DFT results

COH* → OH* + C* on Si-terminated TiSi2(111) in the C54 structure by rev-vdW-DF2 -> TS C···O distance (bond cleavage) 1.72 Å, TS imaginary mode frequency with a frozen slab (absolute value) 306 1/cm, q_ads(TS), net Bader charge -2.17 e, ZPE correction to the forward barrier -0.02 eV
c-boron arsenide, substitutional chlorine impurity at the arsenic site (ClAs), neutral defect with 2 unpaired electrons, concentration 1 × 10²⁰ cm⁻³ by r2SCAN + T-matrix and Boltzmann transport (remark: this method missed its lab check; leaves out scattering by the defect's spin or reorientation) -> average phonon-defect scattering rate at 1.5 THz due to force-constant changes only 0.72 ns⁻¹, average phonon-defect scattering rate at 2 THz due to force-constant changes only 3.0 ns⁻¹, average phonon-defect scattering rate at 3 THz due to force-constant changes only 51 ns⁻¹, average phonon-defect scattering rate at 4 THz due to force-constant changes only 110 ns⁻¹, average phonon-defect scattering rate at 6 THz due to force-constant changes only 60 ns⁻¹, average phonon-defect scattering rate at 8 THz due to force-constant changes only 66 ns⁻¹
dissociation of MgF2 into MgF and F in the gas phase by r2SCAN-D4//ωB97X-D3(BJ) (remark: not checked against measurements) -> BDE at 0 K 5.86 eV
CuAu-I ordered InGaAs2, arsenic antisite on the indium site (AsIn), M_tot = 0 μ_B at q = +2, M_tot = 1 μ_B at q = +1 by DD-r2SCAN (remark: such values missed their lab check) -> PL FWHM (0 K, hole capture, initial charge +1) 0.13 eV
cubic boron nitride, vacant nitrogen site (VN), most stable geometry for each charge state by HSE (remark: not checked against measurements) -> formation energy relative to the unstrained crystal at -1.5% hydrostatic volume strain, charge -1, Fermi energy at the valence band edge -49 meV, formation energy relative to the unstrained crystal at +1.5% hydrostatic volume strain, charge -1, Fermi energy at the valence band edge 36 meV, strain-induced change in formation energy of the defect in charge state -1 with the Fermi level at the valence band maximum, most favourable orientation, (001) biaxial strain of -2% -901 meV, strain-induced change in formation energy of the defect in charge state -1 with the Fermi level at the valence band maximum, most favourable orientation, (001) biaxial strain of +2% -430 meV, formation enthalpy change of the defect in charge state -1 with uniaxial loading along [110] to -1% strain, preferred orientation, Fermi energy at the valence-band edge -244 meV, formation enthalpy change of the defect in charge state -1 with uniaxial loading along [110] to +1% strain, preferred orientation, Fermi energy at the valence-band edge -116 meV
non-crystalline In–Ga–Zn oxide with [In]:[Ga]:[Zn] = 3:2:1, O atom (bonded to 2 In and 1 Ga at 1.86 to 2.11 Å) (the higher in coupling of 2 such), undefected host, quenched structure no. 2 by LAK on r2SCAN geometries (remark: such values missed their lab check; a learned potential made the glass) -> ¹⁷O C_Q 5.08 MHz
solution-phase reaction H2O2 + Ge(OH)2(SiH3)2 → Ge(OH)2(OOH)(SiH3) + SiH4 (solvent: water), in pure water, 1 M undissociated molecules, continuum solvation only by ωB97M-V/SMD//B3LYP-D4 (remark: checked against only a few measurements) -> change in Gibbs energy on reaction at 25 °C -30.6 kJ mol⁻¹, Eel(products) − Eel(reactants) -24.6 kJ mol⁻¹
the gas-phase reaction WCl4(OH)2 → WCl3(OH)2 + Cl by ωB97M-V//PBE0-D3(BJ) -> ΔH_diss(298 K) of the bond 204.0 kJ mol⁻¹, Gibbs free energy of reaction at 298 K and 1 bar 159 kJ mol⁻¹, Gibbs free energy of reaction at 500 K and 1 bar 129 kJ mol⁻¹, Gibbs free energy of reaction at 700 K and 1 bar 99 kJ mol⁻¹
bare amorphous InGaZnO4, surface Zn atom (bonded to 3 O, and to O of the adsorbate; 1.6 Å below the adsorbate-free surface's top heavy atom) beside intact adsorbed iPrOH, coverage 0.86 per nm² by PBEsol ΔSCF on r2SCAN+rVV10 geometries (remark: its lab check passed, but had no case like this; one small patch, and a learned potential made the glass) -> ΔBE(Zn 2p3/2) vs. the substrate peak 0.31 eV
bulk wz-GaN, fully relaxed cell by r2SCAN+rVV10 (remark: not checked against measurements) -> edge a of its 4-atom cell 3.181 Å, edge b of its 4-atom cell 3.181 Å, edge c of its 4-atom cell 5.181 Å
oxygen vacancy near the a-Al2O3/a-InGa3Zn2O8 interface, 1.3 Å into the amorphous Al2O3 from interface 2, total charge +2, reaction: H in the O vacancy + H on a nearby anion → the vacancy + H2 by HSE06 + transition-state theory with a kT/h prefactor (remark: one path at one site in one model; the reactants have a lower arrangement; not checked against measurements) -> log10 of the forward rate constant (s⁻¹) from the ZPE-corrected barrier at 125 °C 3.5, log10 of the forward rate constant (s⁻¹) from the ZPE-corrected barrier at 400 °C 7.6
an O vacancy with added H near the interface of amorphous Al2O3 on amorphous InGaZnO4, 2.4 Å into the amorphous InGaZnO4 from interface 1 by HISS (remark: one site in one model; a metastable level in HSE06; the passivant doesn't stay bonded at the defect; its depth differs with its charge; the same calculation in HSE06 missed its lab check) -> (+2/+1) charge transition level above the VBM of amorphous InGaZnO4 1.26 eV
Ag (elemental silver) in Fm-3m, In_Ag–Pt_Ag defect pair, supercell with 108 lattice sites by r²SCAN (remark: this method missed its lab check on indium's pairs in Cu and Ag) -> binding energy of the lowest-energy configuration found (positive = attractive) 0.124 eV
amorphous SiO2 with 4.1×10¹⁴ OH/cm², reaction C4H10O3P* + H2O → BuPO3H2 + OH* at a full inhibitor layer of butylphosphonic acid (bound by BuPO3H2 + OH* → PC4H10O3* + H2O; 3.4 per nm²), 1.45 nm² of surface per supercell by ωB97M-V//r2SCAN+rVV10 (remark: r2SCAN+rVV10 missed its lab check on layers' densities and losses; one patch of a glass that a learned potential made; the slab has a lower form) -> reaction energy from the separated reactants to the adsorbed products -0.44 eV, reaction energy from the separated reactants to the separated products 0.72 eV, energy required to desorb the gaseous product 1.16 eV
non-crystalline In–Ga–Zn oxide with [In]:[Ga]:[Zn] = 1:2:1, Ga atom (bonded to 5 O; 3.98 Å from the defect) at an O vacancy (charge +2; the missing O was bonded to 3 Ga; nearest metals Ga at 2.0 Å, Ga at 2.1 Å, Ga at 2.2 Å, Zn at 2.7 Å and Zn at 3.1 Å) by LAK on r2SCAN geometries (remark: such values missed their lab check; a learned potential made the glass; the sign means little, as η is near 1) -> ⁷¹Ga quadrupole coupling constant (C_Q) 19.3 MHz
gas-phase reaction Hf(SiMe3)(NMe2)3 → Hf(NMe2)3 + SiMe3 by ωB97M(2)//PBE0-D3(BJ) (remark: not checked against measurements) -> ΔH_diss(298 K) of the bond 290.7 kJ mol⁻¹
Ti impurity at the Σ5 (310)[001] symmetric tilt grain boundary in face-centered cubic Ir, on an Ir site at a distance of 1.8 Å from the grain boundary plane, 1 solute atom per 0.94 nm² of boundary by r²SCAN (remark: this method missed its lab check) -> impurity segregation energy with respect to the substitutional position in bulk Ir (negative = attractive) 0.26 eV
rock salt Al0.67Sc0.33N with Be on 4.17% of the cation sites and O on 4.17% of the anion sites, stress-free, one quasi-random Al30Sc16Be2N46O2 cell by r2SCAN+rVV10 (remark: the same calculation in HSE06 missed its lab check) -> calculated bandgap energy (counting any defect levels) 1.84 eV
SiMe2(NMe2)2 adsorbed on bare RuO2(110), adsorbed as the whole molecule, 0.85 per square nanometre by rev-vdW-DF2 (remark: at best metastable, as a reacted form is lower in r2SCAN+rVV10) -> length of the shortest adsorbate-to-surface N-Ru bond 2.34 Å
intermediate in the aqueous oxidation of the Si-Si bond of Si(SiH3)(CH3)(OH)-SiH3 (a cluster model of silicon with carbon) by peracetic acid, 3 further explicit waters, etchant at 1 mol/L, multistep oxidation; at this point: adduct by B3LYP-D4/C-PCM -> distance between the central Si and the leaving Si 2.360 Å
the reaction CF2O* → CF2* + O* on Co(0001) by optB88-vdW//rev-vdW-DF2 (remark: not checked against measurements) -> reaction energy for separately adsorbed reactants and products -0.31 eV
α-aluminium oxide, oxygen divacancy (VO–VO), charge +1, spin 1/2, about Ci symmetry, nucleus: O with 4 Al at 1.85 to 2.00 Å, 1.95 Å from the atom with the most spin, mean of 2 alike by HSE -> l = 1 component of the spin population in the atom's PAW sphere 0.016 electrons
gas-phase dissociation Mo(CO)5(PMe3)⁻ → Mo(CO)4(PMe3)⁻ + CO by ωB97M-V//ωB97X-D3(BJ) (remark: not checked against measurements; more diffuse functions might bind the anion more; the ion is at best metastable; a dipole-bound anion wouldn't show in this basis) -> 0 K dissociation energy 0.27 eV
gas-phase reaction Ru(acac)2(CO)2 → Ru(acac)2(CO) + CO, acac: acetylacetonato by CCSD(T)//PBE0-D3(BJ) -> ΔH_diss(298 K) of the bond 166.6 kJ mol⁻¹
pristine Cu(110) surface, etch step CH3Cl(g) → CH3 (on 2 Cu) + Cl (on 2 Cu) (CH3Cl breaking its C-Cl bond), periodic surface cell, 1.08 nm² in area by r2SCAN+rVV10 (remark: a structure isn't fully relaxed) -> r(Cl-C) at the TS, bond broken 2.31 Å, lower bound on the barrier's imaginary frequency along the reaction coordinate at the transition state 422 1/cm
self-trapped holes (a peroxide at charge +2) in amorphous In-Ga-Zn oxide (In:Ga:Zn = 1:3:2), on atoms within a few Å of an O site at the top of the valence band, originally bonded to Zn at 1.89 Å, Zn at 1.98 Å, In at 2.04 Å, Fermi level at the conduction band minimum, against the perfect film by HSE (remark: a learned potential made the glass; not checked against measurements, and a related check on crystals missed; a single hole may be bound too weakly; one site in one model) -> energy of formation for charge state +1 1.86 eV
the reaction Si2H6* + Br* → SiH3SiH2* + HBr* on Si-terminated tetragonal MoSi2(112) by rev-vdW-DF2 (remark: not checked against measurements) -> reaction energy for separately adsorbed reactants and products 0.63 eV
the aqueous conversion of [Ce(H2O)8]³⁺ (square antiprismatic, doublet) to [Ce(H2O)7]³⁺ (capped octahedral, doublet), balanced by liquid water by PBE0-D3(BJ)/SMD//B3LYP-D4 with no outer waters (remark: not checked against measurements) -> ΔG° at 25 °C 6.1 kJ mol⁻¹
zinc blende gallium(III) arsenide in F-43m, carbon interstitial (C_i), charge +1, spin 1/2, about C2v symmetry, nucleus: Ga with 1 C at 1.90 Å and 2 As at 2.36 Å, 1.9 Å from the atom with the most spin by r2SCAN on HSE06 geometries (remark: the isotropic part lacks core polarization; in a test radical the isotropic part was over 25% off the all-electron value) -> isotropic hf interaction constant a of ⁶⁹Ga -107 MHz, ⁶⁹Ga anisotropic hyperfine parameter b (A∥ = a + 2b) -2.19 MHz
hydroxylated monoclinic ZrO2 (-111) surface with a bridging OH density of 4.5 nm⁻², tetrakis(dimethylamido)hafnium adsorbed on a full inhibitor layer of butylphosphonic acid (bound by BuPO3H2 + OH* → PC4H10O3* + H2O; 4.5 per nm²), supercell area 1.33 nm², p_gas = 10 Pa by transition-state theory on r2SCAN+rVV10 (remark: not checked against measurements; the reference layer relaxed to a lower form; with estimated vibrations) -> log10 of the equilibrium fractional coverage by the intact molecule at 250 °C, ignoring reactions -8.7
single-layer MoS2 nanosheet, one impact of a neutral 25 eV Ar atom, normal incidence, aimed 0.1 Å from the center of the widest gap in the top layer, impact parameters 1.73 and 1.87 Å to two top-layer S atoms, slab temperature 0 K, depth measured from the topmost host atom (negative above it) by r2SCAN molecular dynamics (remark: one trajectory, not a mean) -> nearest-neighbor distance of the projectile at t = 1.2 fs 3.70 Å, nearest-neighbor distance of the projectile at t = 7.1 fs 3.14 Å, nearest-neighbor distance of the projectile at t = 13.1 fs 2.63 Å, nearest-neighbor distance of the projectile at t = 19.3 fs 2.22 Å, nearest-neighbor distance of the projectile at t = 26.5 fs 2.01 Å, nearest-neighbor distance of the projectile at t = 39.1 fs 2.22 Å
4H-SiC(11-20), otherwise H-terminated, reaction PH3(g) → PH2* + H* (dissociative adsorption; PH2 goes to the Si atom and H to the C atom) at two bonded surface atoms (bare Si and bare C), slab model with a 1.07 nm² lateral cell by r2SCAN+rVV10 (remark: not checked against measurements) -> adsorption energy before reaction (negative if bound) -0.92 eV, E_rxn (product vs. separated reactants) -3.05 eV